1. orthorhombic La5Rh2Au (space group Fmmm), neutral rhodium monovacancy (site 1 of 2), calculated in a cell of 32 atoms: r2SCAN+D3(BJ) mean density of states in a window of roughly ±0.4 eV centred on E_F 1.094 states/eV per atom
2. tetragonal La5AgIn4 (space group P4/mmm): HSE06 theoretical band gap 0.00 eV
3. Ta4Rh5 (space group I4/mmm), (100) surface, 16.8 Å film: HSE06 mean density of states in a window of roughly ±0.2 eV centred on E_F 0.576 states/eV per atom
4. monoclinic Pd2Cu2Sn (010) surface (space group C2/m), slab thickness = 8.0 Å: HSE06 (remark: doubtful: it includes the strain energy of another functional's geometry) surface energy per unit area 1.25 J/m^2
5. orthorhombic Rh3Co7 (110) surface (space group Amm2), slab thickness = 7.8 Å: PBEsol magnetization M 1.47 μB/atom
6. tetragonal MgC2 (magnesium acetylide) (space group P42/mnm), indium substituting for magnesium, on 1 of 16 sublattice sites: MACE-MPA-0 (machine-learned potential) (remark: doubtful: the cell's symmetry or starting geometry may have kept it from a lower structure) substitution energy E_sub 2.30 eV
7. TaNb11, (001)-oriented film, ~15 Å thick, outermost Nb replaced by Cr: HSEsol theoretical band gap 0.00 eV
8. orthorhombic Ca3CdO2S2 (space group Pmm2): HSE06 nearest-neighbor distance averaged over Cd atoms 2.244 Å
9. trigonal Ti8C3P2N3 (space group P-3m1), sulfur substituting for phosphorus, x_S = 25%: r2SCAN+D3(BJ) mean density of states in a window of roughly ±0.4 eV centred on E_F 0.300 states/eV per atom
10. monoclinic GeSi11C2 (space group Cm), neutral silicon monovacancy (site 11 of 11), 28-atom supercell, elemental reference states: HSE06 (remark: doubtful: it includes the strain energy of another functional's geometry) ΔE_f 2.83 eV
11. hexagonal Sr2Au2PAs (space group P-6m2), neutral gold monovacancy (next to 3 As), calculated in a cell of 24 atoms: r2SCANh theoretical ε(lowest unoccupied) − ε(highest occupied) 0.000 eV
12. BaLa3Sr4Zn2 (space group Amm2): PBEsol formation enthalpy -0.03 eV/atom
13. Sc3As2S (space group C2/m): HSE06 volume 19.4 Å³/atom
14. cubic Cu4ZnCdO8 (space group F-43m): PBEsol mean density of states in a window of roughly ±0.4 eV centred on E_F 0.573 states/eV per atom, spin polarization near E_F 18.07 %, maximum site-projected spin moment 0.731 μB, energy relative to the composition-weighted average of Cu2ZnO4 and Cu2CdO4 in their Fd-3m forms 4.241 meV atom⁻¹
15. cubic RuIr3 (111) surface (space group Pm-3m), slab thickness = 6.6 Å: r2SCAN+SOC mean density of states in a window of roughly ±0.2 eV centred on E_F 1.229 states/eV per atom
16. tetragonal TaPt9Ga2 (space group P4/mmm), cadmium substituting for gallium, on 1 of 8 sublattice sites: PBEsol mean density of states in a window of roughly ±0.4 eV centred on E_F 0.436 states/eV per atom
17. TiNi8 (space group I4/mmm): EAM (force field) Voigt–Reuss–Hill shear modulus 76.50 GPa, VRH-averaged elastic modulus E 199.3 GPa, elastic stiffness c11 289.8 GPa, elastic stiffness c12 74.71 GPa, elastic stiffness c13 139.2 GPa, elastic stiffness c33 228.9 GPa
18. monoclinic Zn2Ge2P3Sb (space group C2): HSE06 formation enthalpy -0.19 eV/atom
19. monoclinic Be2HgZn3S6 (100) surface (space group C2), slab thickness = 11.1 Å: r²SCAN theoretical minimum vertical band gap 2.631 eV
20. tetragonal Au3In4Sn2 (space group I-4m2): vdW-DF (remark: doubtful: it includes the strain energy of another functional's geometry) formation enthalpy -0.03 eV/atom
21. YPd2ZnGa2 (space group P-3m1), (10-10) surface, 11.0 Å film: PET-MAD-S 1.6 (machine-learned potential) surface energy per unit area 1.56 J/m^2
22. cubic MgNbRuAl (space group F-43m): PET-MAD-S 1.6 (machine-learned potential) (remark: without LO-TO splitting) highest-frequency Γ mode without LO–TO splitting 348 1/cm
23. monoclinic Cd3HgSe4 (space group Pm), neutral selenium monovacancy (site 3 of 4), calculated in a cell of 32 atoms: DD-RSH-CAM theoretical max. energy gap near E_F 2.112 eV, theoretical ε(lowest unoccupied) − ε(highest occupied) 2.112 eV
24. IrSn4 (space group P4/nbm): r²SCAN (remark: without LO-TO splitting) highest-frequency Γ mode without LO–TO splitting 165 1/cm